tetragonal ordered TiPtNiIn₀.₅Al₀.₅ (P4̄m2) was studied in HSE, where its lowest optical-branch frequency at the BZ center (negative for an imaginary mode) equals 51.84 cm-1. Within PET-OMAD-S (machine-learned potential), tetragonal AlB₂N₃ (P4̄m2) ((001) in-plane biaxial strain of +1.5%) is found to have a cell volume per atom of 7 Å3/atom. Within HSE, trigonal ordered Cs₀.₅Na₀.₅AgSe (P3̄m1) is found to have a cell volume per atom of 27 Å3/atom. La5In (P4/mmm) was studied in SevenNet-0 (machine-learned potential) (remark: doubtful: it relaxed to a cell whose proportions differ from the given one's by over 8%), where its elastic stiffness c44 equals 5.01 GPa, its Poisson's ratio (Hill) equals 0.448, its v_L (polycrystal) equals 2.376 km s⁻¹, its shear sound speed (polycrystalline) equals 0.727 km s⁻¹ and its Debye temperature derived from elastic moduli equals 75.21 K. Within LDA, tetragonal TiHf₂C₃ (I4/mmm) is found to have a calculated band-gap energy of 0.0 eV. Within PET-OMat-S (machine-learned potential), Nb4SiGeC2 (P-6m2) (remark: without LO-TO splitting) is found to have a maximum zone-center phonon frequency (no LO-TO splitting) of 599 cm-1. Within MS-B86bl, HfAgGa (Amm2) is found to have a cell volume per atom of 18 Å3/atom. cubic ordered Mg₀.₅Zn₀.₅TlF₃ (Fm3̄m) was studied in AM05+U, where its conduction-band effective mass equals 0.44 m₀. hexagonal Zn₂Sb (P6₃/mmc) was studied in HSE12s, where its calculated band-gap energy equals 0.0 eV. Within r2SCAN+rVV10, rhombohedral ordered Sc₀.₅Ga₀.₅N (R3̄m) (under uniaxial strain of -2% in the [0001] direction) is found to have an E_strain of 5.667 meV atom⁻¹ and a σ (uniaxial, tension positive) of -8.529 GPa. tetragonal CdZn₂BeTe₄ (P4̄2m) was studied in PBEsol+U, where its directionally averaged hole effective mass (harmonic mean) equals 0.228 m₀. Within LDA, triclinic SnHfSe₄ (P1̄) is found to have a DOS within ~0.4 eV of E_F of 0.313 states/eV per atom. monoclinic V₂MgO₆ (C2/m) was studied in GGA-PBEsol, where its lowest optical-branch frequency at the BZ center (negative for an imaginary mode) equals 90.99 cm-1. monoclinic ordered Rb₀.₅Na₀.₅SbS₂ (C2) was studied in GGA-PBEsol, where its low-frequency dielectric constant equals 26. SrIrZn2 (R3m) was studied in HSE (remark: doubtful: it includes the strain energy of another functional's geometry), where its ΔE_f equals -0.3 eV per atom. As measured, Al3Ni (Pnma) has a Young's modulus of 143 GPa. orthorhombic Al₃Ni (Pmmm) was studied in r²SCAN, where its DOS within ~0.2 eV of E_F equals 0.397 states/eV per atom, its modulus of rigidity (Hill average) equals 48.00 GPa, its E_VRH equals 127.8 GPa, its Poisson's ratio (Hill) equals 0.331, its v_L (polycrystal) equals 6.707 km s⁻¹ and its shear sound speed (polycrystalline) equals 3.373 km s⁻¹. Within HSE06+D3(BJ), trigonal ordered In₀.₃₇₅Ga₀.₆₂₅Se₀.₆₂₅S₀.₃₇₅ (P3m1) (pressure: 1 GPa) (remark: without LO-TO splitting) is found to have a maximum zone-center phonon frequency (no LO-TO splitting) of 336 cm-1. Within PBEsol+U, YInCu2O4 (R-3m) (1 + 1 superlattice) is found to have a conduction-band effective mass of 0.42 m₀. cubic ordered Zr₀.₇₅Ti₀.₂₅O₂ (P4̄3m) was studied in HSEsol, where its calculated band-gap energy equals 5.1 eV. rhombohedral LaSrAsS (R3m) ([112̄0], [0001] shear strain component = +3.6%) was studied in HSE, where its calculated band-gap energy equals 1.3 eV. monoclinic ordered Sn₀.₅Ge₀.₂₅Si₀.₂₅O₂ (C2/m) was studied in BEEF-vdW, where its directionally averaged hole effective mass (harmonic mean) equals 1.514 m₀. When unstrained ZnS (2H, P63mc) is measured, the band gap is 3.91 eV (2 K, gap at Gamma). Within PBEsol+D3(BJ), wurtzite ZnS (under uniaxial strain of +1.5% in the [11̄00] direction) is found to have a calculated band-gap energy of 2.0 eV. trigonal VZr₂C₃ (P3̄m1) was studied in WC, where its cell volume per atom equals 11 Å3/atom. Within PET-OMAD-S (machine-learned potential), MgCdZn2S3Se (Cm) is found to have a shear sound speed (polycrystalline) of 2.345 km s⁻¹ and a Debye temperature derived from elastic moduli of 279.2 K.